First-principles data

Compound	Case	Functional	Remark	Result
(110) face of bare molybdenum	ordered monolayer of the thiol C6H5F9S (R-SH → RS* + ½ H2, R = 1H,1H,2H,2H-perfluorohexyl), 2.86 molecules per nm², 1 per cell	optB88-vdW on rev-vdW-DF2 geometries	this kind of calculation missed its lab check; such changes were mostly too negative; noisy by about 0.05 eV	ΔWF upon coating -0.14 eV
bare Cu(111)	ordered monolayer of the phosphonic acid C8H19O3P (R-PO(OH)2 → RPO3H* + ½ H2, R = octyl), 4.55 molecules per nm², 1 per cell	r²SCAN+rVV10 on rev-vdW-DF2 geometries	this kind of calculation missed its lab check; such changes were mostly too negative	ΔWF upon coating -1.20 eV
($\bar{1}$11) face of bare monoclinic HfO$_2$	ordered monolayer of the thiol C8H18S (R-SH → RS* + H*, R = octyl, H* on a surface anion), 4.58 molecules per nm², 2 per cell	BEEF-vdW on rev-vdW-DF2 geometries	this kind of calculation missed its lab check; such changes were mostly too negative; protons moved, so the layer isn't quite the equation's product	coating-induced vacuum level shift without band bending -0.66 eV
(0001) face of bare cobalt	ordered monolayer of the phosphonic acid C11H25O3P (R-PO(OH)2 → RPO3H* + ½ H2, R = undecyl), 3.17 molecules per nm², 1 per cell	r²SCAN+rVV10 on rev-vdW-DF2 geometries	this kind of calculation missed its lab check; such changes were mostly too negative	ΔWF upon coating -1.10 eV
pristine (0001) face of the α polymorph of Al$_2$O$_3$	ordered monolayer of the phosphonic acid C6H6F9O3P (R-PO(OH)2 → RPO3H* + H*, R = 1H,1H,2H,2H-perfluorohexyl, H* on a surface anion), 2.56 molecules per nm², 1 per cell	BEEF-vdW on rev-vdW-DF2 geometries	this kind of calculation missed its lab check; such changes were mostly too negative; protons moved, so the layer isn't quite the equation's product; includes a rearrangement of the surface	coating-induced vacuum level shift without band bending 0.57 eV
(110) face of bare tungsten	ordered monolayer of the phosphonic acid C11H25O3P (R-PO(OH)2 → RPO3H* + ½ H2, R = undecyl), 3.54 molecules per nm², 1 per cell	r²SCAN+rVV10 on rev-vdW-DF2 geometries	this kind of calculation missed its lab check; such changes were mostly too negative	ΔWF upon coating -2.18 eV
pristine TiN(100)	ordered monolayer of the carboxylic acid C7H6O2 (R-COOH → RCOO* + ½ H2, R = phenyl), 3.2 molecules per nm², 2 per cell	rev-vdW-DF2	this kind of calculation missed its lab check; such changes were mostly too negative	ΔWF upon coating -0.12 eV
pristine Cu$_2$O(111)	ordered monolayer of the carboxylic acid C5H10O2 (R-COOH → RCOO* + H*, R = butyl, H* on a surface anion), 4.84 molecules per nm², 3 per cell	BEEF-vdW on rev-vdW-DF2 geometries	this kind of calculation missed its lab check; such changes were mostly too negative; a non-stoichiometric surface may be more stable; not every molecule is bonded to the surface; protons moved, so the layer isn't quite the equation's product; includes a rearrangement of the surface	coating-induced vacuum level shift without band bending -1.07 eV
hydroxylated α-cristobalite SiO$_2$(101) with 4.9 OH/nm² as single silanols	ordered monolayer of the aminosilane C16H21NSi (O-H* + R-SiMe2(NMe2) → O-SiMe2R* + HNMe2, R = biphenyl-4-yl), 2.45 molecules per nm², 2 per cell	r²SCAN+rVV10 on rev-vdW-DF2 geometries	this kind of calculation missed its lab check; such changes were mostly too negative	coating-induced vacuum level shift without band bending -0.68 eV
(0001) face of bare ruthenium	ordered monolayer of the alkyne C20H38 (R-C≡CH → RCC* + ½ H2, R = octadecyl), 4.54 molecules per nm², 2 per cell	optB88-vdW on rev-vdW-DF2 geometries	this kind of calculation missed its lab check; such changes were mostly too negative; noisy by about 0.05 eV	ΔWF upon coating -1.33 eV
(111) face of bare silver	ordered monolayer of the phosphonic acid C12H27O3P (R-PO(OH)2 → RPO3H* + ½ H2, R = dodecyl), 4.63 molecules per nm², 1 per cell	r²SCAN+rVV10 on rev-vdW-DF2 geometries	this kind of calculation missed its lab check; such changes were mostly too negative	ΔWF upon coating -0.72 eV